m-hafnia, point defect Ni(Hf), charge 0, spin 1, about C1 symmetry, nucleus: Hf with 7 O at 2.04 to 2.25 Å, 3.82 Å from the atom with the most spin / DD-PBE0 on HSE06 geometries (remark: hardly checked against measurements for such a metal; the ground state is unsure; the isotropic part lacks core polarization) / isotropic component of the ¹⁷⁷Hf hyperfine tensor -7.83 MHz / axial part (A∥ − A_iso)/2 of the ¹⁷⁷Hf hyperfine tensor -0.31 MHz
tetragonal hafnium silicate (space group I41/amd, no. 141), point defect V(Hf), charge +1, spin 1/2, about C1 symmetry, nucleus: Hf with 8 O at 2.05 to 2.38 Å, 2.34 Å from the atom with the most spin / PBEsol on HSE06 geometries (remark: the state is in doubt; the isotropic part lacks core polarization) / isotropic component of the ¹⁷⁷Hf hyperfine tensor -9.66 MHz / axial part (A∥ − A_iso)/2 of the ¹⁷⁷Hf hyperfine tensor -0.52 MHz
HfZrO4 (space group Pc), C on O's site, polar orthorhombic phase, Hf and Zr in alternate (001) planes, charge -1, spin 1/2, on the O site with 2 Hf and 2 Zr at a mean 2.19 Å, about C1 symmetry, nucleus: Hf with 7 O at 2.04 to 2.25 Å, 4.23 Å from the atom with the most spin / r2SCAN on HSE06 geometries (remark: this charge is never the stable one; the isotropic part lacks core polarization) / isotropic component of the ¹⁷⁷Hf hyperfine tensor 10.3 MHz / axial part (A∥ − A_iso)/2 of the ¹⁷⁷Hf hyperfine tensor 0.62 MHz